First-principles data

Calculations on Cu at the Au position in AuLaYZn [F-43m] (1 in 8) with r²SCAN yield a cell parameter a of 7.348 angstrom, a mean dopant-site bond length (CN = 8) of 3.148 angstrom and a per-atom volume change ΔV/V$_0$ of -0.631 %.

With GGA-PBEsol, we obtain for Au substituting for Fe in FePt4 [R-3m] (1 in 7) a cell parameter a of 2.740 angstrom, a c-axis length of 33.67 angstrom, a mean dopant-site bond length (CN = 12) of 2.743 angstrom and a per-atom volume change ΔV/V$_0$ of 0.994 %.

Calculations on Sb at the Ge position in Cu$_2$GeSSe$_2$ [Cm] (1 in 5) with r²SCAN yield a cell parameter a of 6.727 angstrom, a length of lattice vector b of 11.56 angstrom, a c-axis length of 3.975 angstrom, a mean dopant-site bond length (CN = 4) of 2.655 angstrom and a per-atom volume change ΔV/V$_0$ of 1.651 %.

Calculations on S substituting for O (4-fold site) in La2ScPdO6 [C2/m] (1 in 18) with r²SCAN yield a cell parameter a of 10.15 angstrom, a length of lattice vector b of 5.685 angstrom, a c-axis length of 5.736 angstrom, a mean dopant-site bond length (CN = 2) of 2.368 angstrom and a per-atom volume change ΔV/V$_0$ of 3.792 %.

With r²SCAN, we obtain for Ge at the Pd position in B2 AlPd [Pm-3m] (1 in 16) a cell parameter a of 3.060 angstrom, a mean dopant-site bond length (CN = 8) of 2.719 angstrom and a per-atom volume change ΔV/V$_0$ of 0.842 %.

Calculations on Rb at the Ba position in Ba$_2$InO$_6$Os [Fm-3m] (1 in 6) with r²SCAN (remark: not the ground state) yield a cell parameter a of 8.221 angstrom, a mean dopant-site bond length (CN = 12) of 2.951 angstrom and a per-atom volume change ΔV/V$_0$ of -0.577 %.

With r²SCAN, we obtain for AgCo [P3m1] a cell parameter a of 2.711 angstrom, a c-axis length of 8.900 angstrom, a ρ of 9.781 g cm⁻³, a nearest-neighbor distance averaged over all atoms of 2.543 angstrom and a minimum interatomic distance of 2.376 angstrom.

With r²SCAN, we obtain for Cr$_2$Rh [Fd-3m] a cell parameter a of 6.627 angstrom.

With GGA-PBEsol, we obtain for a (10-10) film of Zr2NiZn3 (about 9 Å thick (on the ordered crystal's own axes)) a cell parameter a of 5.082 angstrom, a length of lattice vector b of 8.211 angstrom, a nearest-neighbor distance averaged over all atoms of 2.637 angstrom and a geometric thickness (center to center of the outermost atoms) of 7.414 angstrom.

With r²SCAN, we obtain for Mg5RhAg [P4/mmm] a cell parameter a of 4.572 angstrom and a c-axis length of 6.577 angstrom.

Calculations on H substituting for N in TaN [P-62m] (1 in 18) with r²SCAN yield a cell parameter a of 5.190 angstrom, a c-axis length of 2.922 angstrom, a mean dopant-site bond length (CN = 5) of 2.125 angstrom and a per-atom volume change ΔV/V$_0$ of -0.271 %.

With HSE06, we obtain for W at the Al position (4-fold site) in brownmillerite-type dicalcium aluminate (1 in 8) a cell parameter a of 14.75 angstrom, a length of lattice vector b of 5.314 angstrom, a c-axis length of 5.290 angstrom, a mean dopant-site bond length (CN = 4) of 1.923 angstrom and a per-atom volume change ΔV/V$_0$ of 2.115 %.

Experimentally, NiAsS (gersdorffite, P213) has a density of 5.98 g/cm³. With r²SCAN, we obtain for gersdorffite-Pca21 (nickel arsenic sulfide) a cell parameter a of 5.677 angstrom, a length of lattice vector b of 5.677 angstrom, a c-axis length of 5.667 angstrom, a ρ of 6.025 g cm⁻³, a nearest-neighbor distance averaged over all atoms of 2.311 angstrom and a minimum interatomic distance of 2.304 angstrom.

Calculations on I at the S position (next to 4 Cd) in Cd$_3$S$_2$Te$_2$Zn [Pm] (1 in 8) with r²SCAN yield a cell parameter a of 6.180 angstrom, a length of lattice vector b of 4.381 angstrom, a c-axis length of 8.698 angstrom, a mean dopant-site bond length (CN = 4) of 3.040 angstrom and a per-atom volume change ΔV/V$_0$ of 3.862 %.

Calculations on Au at the Mg position (site 3 of 3) in Ba$_2$GeMg$_4$Sn$_3$ [C222] (1 in 12) with r²SCAN yield a cell parameter a of 6.837 angstrom, a length of lattice vector b of 6.825 angstrom, a c-axis length of 12.07 angstrom, a mean dopant-site bond length (CN = 5) of 2.770 angstrom and a per-atom volume change ΔV/V$_0$ of -0.609 %.

With HSE06, we obtain for As substituting for P (site 2 of 2) in RbNaMg2P2 [P4mm] (6.25% As) a cell parameter a of 4.375 angstrom and a mean dopant-site bond length (CN = 4) of 2.668 angstrom.

Calculations on Mo3VSe8 [P-6m2] with r2SCAN+rVV10 yield a cell parameter a of 3.315 angstrom and a c-axis length of 26.05 angstrom.

Calculations on La2CoGe2 [C2/m] with r²SCAN yield a cell parameter a of 11.23 angstrom, a length of lattice vector b of 4.200 angstrom and a c-axis length of 11.12 angstrom.

With r²SCAN, we obtain for Bi at the Mo position in A15 trimolybdenum silicide [Pm-3n] (1 in 24) a cell parameter a of 4.925 angstrom, a mean dopant-site bond length (CN = 14) of 2.939 angstrom and a per-atom volume change ΔV/V$_0$ of 2.500 %.

With r²SCAN, we obtain for O at the F position (next to 1 Mn and 1 Ti) in F$_9$MnTi$_2$ [P-3m1] (1 in 27) a cell parameter a of 5.547 angstrom, a c-axis length of 6.865 angstrom, a mean dopant-site bond length (CN = 2) of 1.825 angstrom and a per-atom volume change ΔV/V$_0$ of -0.650 %.

With r²SCAN, we obtain for HfS$_2$Se$_2$Sn [C2] a cell parameter a of 13.05 angstrom, a length of lattice vector b of 7.494 angstrom and a c-axis length of 7.438 angstrom.

Calculations on Br at the Te position in A15 Nb$_3$Te (1 in 16) with r²SCAN yield a cell parameter a of 5.268 angstrom, a mean dopant-site bond length (CN = 12) of 2.955 angstrom and a per-atom volume change ΔV/V$_0$ of 0.050 %.

Calculations on Au at the Pt position in LaMg$_2$Pt$_2$ [I4/mmm] (1 in 10) with r²SCAN yield a cell parameter a of 4.131 angstrom, a c-axis length of 12.48 angstrom, a mean dopant-site bond length (CN = 5) of 2.745 angstrom and a per-atom volume change ΔV/V$_0$ of 0.782 %.

With HSE06, we obtain for F substituting for Cl in Sb4O5Cl2 [P21/c] (1 in 8) a cell parameter a of 6.352 angstrom, a length of lattice vector b of 5.177 angstrom, a c-axis length of 13.65 angstrom, a mean separation between the doped site and its nearest neighbour (NN) of 2.013 angstrom and a per-atom volume change ΔV/V$_0$ of -1.668 %.